Compound, Space group, System, Functional, Calculated band gap [eV]
Mg₁₅S₈Se₁₆SnZn₈, "P1, No. 1", start: r²SCAN, GW (G₀W₀@r²SCAN), 2.70
Ba₃In₄La, "P4/mmm, No. 123", -, r2SCAN, 0.00
B₃O₆Sb, "C2, No. 5", -, r2SCAN, 4.46
GaNiY₂, "P2₁/m, No. 11", -, r²SCAN+rVV10, 0.00
CdNb₃₆O₉₆Sr₅, "C2, No. 5", -, HSE06, 3.40
O₄ScV₂, "I4₁/amd, No. 141", -, HSE06, 0.00
ScSbTe3, R3m, -, HSE06+D3, 0.43
corundum-type Mg₄Nb₂O₉, -, -, r²SCAN+rVV10, 4.15
AsFe₁₅Ti₁₆, "Fm-3m, No. 225", -, r2SCAN, 0.00
InLi₃O₈P₂, "C2/m, No. 12", -, HSE06, 5.59
BaO₁₃S₄, "C2/c, No. 15", -, an optimally tuned hybrid with spin-orbit coupling, 9.47
AgInS₅Zn₃, "P2₁, No. 4", -, DD-RSH-CAM with spin-orbit coupling, 2.96